Calculations on the gas-phase dissociation ZrCl4(py)⁺ → ZrCl3(py) + Cl⁺ (py: pyridine) with ωB97M-V//ωB97X-D3(BJ) (remark: not checked against measurements) yield a dissociation energy at 0 K of 8.09 eV.
Calculations on a wurtzite ZnO(0001) film sandwiched between two Au(111) electrodes under short-circuit boundary conditions (8-cation-layer monodomain film, abrupt interfaces, face-centered cubic gold strained to match, polarization pointing from the first layer to the last) with r²SCAN+rVV10 (remark: not checked against measurements; an electrode reconstructed) yield a layer-projected DOS at the Fermi energy, cation layer 7 of 0.0033 per eV per cation and a layer-projected DOS at the Fermi energy, cation layer 8 of 0.025 per eV per cation.
Calculations on a Ga atom (neighbours O at 1.85, 1.85, 1.86 and 1.89 Å; nearest metal Ga at 3.02 Å; 4.64 Å from the defect) at an O vacancy holding one H (charge 0; as H on metal; the missing O was bonded to 3 Ga; nearest metals Ga at 1.8 Å, Ga at 2.0 Å, Ga at 2.1 Å, Ga at 3.2 Å and Ga at 3.4 Å) in amorphous Ga2O3 with DFT-r2SCAN (remark: a learned potential made the glass; this form is never the stable one in HSE06) yield a s-orbital spin population in the atom's PAW sphere of 0.003 electrons, a p spin population ρ_p inside the atom's PAW sphere of 0.003 electrons and a d component of the site-projected spin magnetisation (PAW sphere) of 0.001 electrons.
With RPBE//r²SCAN+rVV10, we obtain for the reaction Zr(acac)2* + 2 F* → Zr vacancy + ZrF2(acac)2(g) at a top Zr atom (originally bonded to already come out onto the surface, 6.4 Å from its site, and has 6 F) on surface-fluorinated monoclinic ZrO2(-111) (F coverage: 18.0 atoms/nm²) (rebuilt surface, 1.33 nm² simulation cell) (remark: not checked against measurements; crowded by its periodic images; includes a rearrangement of the surface; the surface has many rebuilt forms, and lower ones may exist; the surface is metastable, as it has a lower form) an energy change on desorption of the etch product of 0.54 eV.